Simulation summary

## PdAuAg6 [P-6m2], neutral Ag vacancy (site 2 of 2), 24-atom cell
r²SCAN results
mean outward shift of the defect site's first shell of neighbours: -0.032 Å
largest shift of a host atom: 0.090 Å

## CuGeLa<sub>3</sub>S<sub>7</sub> [P6<sub>3</sub>], substitutional Cl on the S site (site 2 of 3), site fraction 1/14
r²SCAN-L results
remark: doubtful: it includes the strain energy of another functional's geometry
substitution energy: 0.7 eV

## GaRu<sub>8</sub>Si<sub>3</sub>V<sub>4</sub> [Pmmm]
GGA-PBEsol results
density of states within about 0.4 eV of the Fermi level: 0.744 states/eV per atom
spin polarisation near the Fermi level: 10.22 %
largest spin moment on one atom: 0.367 μB
energy of mixing from VRu2Ga and VRu2Si in the P42/mmc structure: -8.223 meV/atom

## Sb<sub>3</sub>Sc<sub>2</sub>Y [I4/mmm], (100) face, 4.2 Å thin film
HSE results
electron affinity: 3.7 eV

## Ge<sub>3</sub>S<sub>4</sub>Se<sub>8</sub>Sn<sub>3</sub>, ultrathin sheet
GGA-PBEsol results
electron affinity: 5.5 eV

## MnPdTe<sub>4</sub> [P2/m]
r²SCAN results
net magnetic moment: 0.5 μB/atom

## GeO<sub>4</sub>V [I4<sub>1</sub>md], (110) face, 8.9 Å thin film
r²SCAN results
largest spin moment on one atom: 1.236 μB

## CuGaSc [Pnma]
r²SCAN results
density of states within about 0.4 eV of the Fermi level: 0.500 states/eV per atom